First-principles data

Ba$_{2}$Zr$_{6}$O$_{13}$ (C2/m) | r2SCAN | mean Bader basin volume V$_{Bader}$ of Ba: 25.6 Å3 | mean Bader basin volume V$_{Bader}$ of Zr: 11.0 Å3 | mean Bader basin volume V$_{Bader}$ of O: 15.4 Å3
Y$_{10}$Si$_{6}$B (P-31m) | r2SCAN | Y 4d projected DOS at the Fermi level (states/eV per Y atom): 0.59 | Si 3p projected DOS at the Fermi level (states/eV per Si atom): 0.11 | B 2p projected DOS at the Fermi level (states/eV per B atom): 0.43
MgRhGa (P-6m2) | r2SCAN | Rh 4d projected DOS at the Fermi level (states/eV per Rh atom): 0.40 | Ga 4s projected DOS at the Fermi level (states/eV per Ga atom): 0.078 | Ga 4p projected DOS at the Fermi level (states/eV per Ga atom): 0.34
HfZrCu4Al2 (P-6m2) | r2SCAN | Zr quadrupolar coupling constant C$_{Q}$ (absolute value): 12.0 MHz | frequency of the uppermost Zr NQR line: 3.61 MHz | electric field gradient V$_{zz}$ at Al: 2.64 ×10²¹ V/m² | EFG asymmetry parameter η at the Al site: 0.00 | Al quadrupolar coupling constant C$_{Q}$ (absolute value): 9.37 MHz | frequency of the uppermost Al NQR line: 2.81 MHz
CH$_{4}$O$_{2}$N$_{2}$ (P2$_{1}$2$_{1}$2$_{1}$) | r²SCAN + SOC | E$_{g}$ (r2SCAN+SOC): 6.01 eV
NaTi$_{2}$Cl$_{6}$ (C2/m) | r²SCAN+U shifted to the HSE06 gap | refractive index n (λ → ∞): 2.20 | electronic part of the relative permittivity (ε$_{el}$): 4.83 | real refractive index (589 nm): 1.65 | optical anisotropy Δn in the long-wavelength limit: 0.998 | refractive-index anisotropy at 589 nm: 0.705 | direct absorption onset at α = 1 μm⁻¹: 1.02 eV
Ti3NbAl3 (P63/m) | r2SCAN | spectral reflectance R(λ) at 450 nm: 57 % | spectral reflectance R(λ) at 550 nm: 53 % | spectral reflectance R(λ) at 633 nm: 57 % | spectral reflectance R(λ) at 650 nm: 58 %
VOF$_{2}$ (Cc) | r²SCAN+U | magnetic moment: 0.00 Bohr magnetons per atom
Sr$_{2}$AuIn$_{7}$ (P-4m2) | r2SCAN | mass density: 7.03 g cm⁻³
Ni$_{6}$PdPt$_{3}$ (P2$_{1}$/m) | r2SCAN | Ni 3d projected DOS at the Fermi level (states/eV per Ni atom): 1.02 | Pd 4d projected DOS at the Fermi level (states/eV per Pd atom): 0.63 | Pt 5d projected DOS at the Fermi level (states/eV per Pt atom): 0.42
NiRhNbO$_{6}$ (P4$_{2}$nm) | r²SCAN+U | formation enthalpy: -1.73 eV/atom
RbBrCl$_{3}$ (P1) | r²SCAN+rVV10 | conduction-band effective mass along the [1−10] axis: 0.26 m0
Ba$_{2}$Cu$_{2}$AsP (P-6m2) | r2SCAN | atomic volume: 24.2 Å³ per atom
BaPd$_{2}$P$_{4}$ (I4/mmm) | r2SCAN | spectral reflectance R(λ) at 450 nm: 27 % | spectral reflectance R(λ) at 550 nm: 37 % | spectral reflectance R(λ) at 633 nm: 39 % | spectral reflectance R(λ) at 650 nm: 40 %
Sc$_{4}$C$_{2}$P (Cmcm) | r2SCAN | free-carrier plasma frequency: 1.16 eV | rms Fermi velocity ⟨v_F²⟩^(1/2): 2.18 ×10⁵ m/s | product of electrical resistivity ρ and carrier mean free path λ: 95.8 ×10⁻¹⁶ Ω m² | lowest free-carrier plasma energy: 0.27 eV | maximum plasma frequency: 1.44 eV | resistivity × MFP along the best axis: 58.6 ×10⁻¹⁶ Ω m²
BaU2N4 (Fd-3m) | r2SCAN | electron DOS mass m$_{de}$: 2.0 m0 | effective conduction band density of states (300 K): 6.9e+19 cm^-3 | energy separation to the next conduction band of the same spin: 0.00 eV | energy of the opposite-spin conduction band minimum above the CBM: 0.37 eV | m$_{h}$: 19 m0 | m$_{dh}$*: 13 m0
K$_{2}$Pt(CN)$_{4}$I$_{2}$ (P2$_{1}$/c) | r2SCAN | mean atoms-in-molecules (AIM) charge on K: 0.89 e | mean atoms-in-molecules (AIM) charge on Pt: 0.74 e | mean atoms-in-molecules (AIM) charge on C: 0.88 e | mean atoms-in-molecules (AIM) charge on N: -1.42 e | mean atoms-in-molecules (AIM) charge on I: -0.18 e
La$_{5}$MgIr$_{3}$O$_{16}$ (P-1) | r²SCAN shifted to the HSE06 gap | principal refractive index at 589 nm (axis inclined 43° to c): 1.67 | refractive index at 589 nm in a direction 44° from the b axis: 2.25 | refractive index at 589 nm for light polarized at 45° to a: 2.28
Ca$_{3}$Pd$_{2}$Al$_{9}$ (Immm) | r2SCAN | 4d-projected electron count per Pd site in the occupied bands: 9.4 | band center ε_4d − E$_{F}$ of occupied Pd states: -3.71 eV | 3p-projected electron count per Al site in the occupied bands: 2.5 | band center ε_3p − E$_{F}$ of occupied Al states: -2.83 eV
Ca3MgBr2Cl6 (C2/m) | r²SCAN+rVV10 | calculated smallest direct gap: 5.07 eV
BaPtF$_{6}$ (R-3m) | r2SCAN | m$_{e}$* in the ab plane: 3.3 m0 | electron effective mass along the c axis: 1.9 m0
NaSn$_{2}$(AsO$_{4}$)$_{3}$ (R-3c) | r2SCAN | mean Bader basin volume V$_{Bader}$ of Na: 9.5 Å3 | mean Bader basin volume V$_{Bader}$ of Sn: 9.6 Å3 | mean Bader basin volume V$_{Bader}$ of As: 7.8 Å3 | mean Bader basin volume V$_{Bader}$ of O: 17.3 Å3
Mg$_{2}$Zn$_{3}$Sn (P6$_{3}$/mmc) | r2SCAN (remark: metallic, and in good metals electrons carry most of the heat) | bulk-to-shear modulus ratio: 2.08 | speed of longitudinal sound waves: 4.21 km s⁻¹ | speed of sound (transverse waves): 2.28 km s⁻¹ | average sound velocity: 2.54 km s⁻¹ | θ$_{Debye}$: 282 K | glass limit of κ$_{lat}$: 0.68 W m⁻¹ K⁻¹
YZrSb (P4/nmm) | r²SCAN+rVV10 | atomic volume: 25.3 Å³ per atom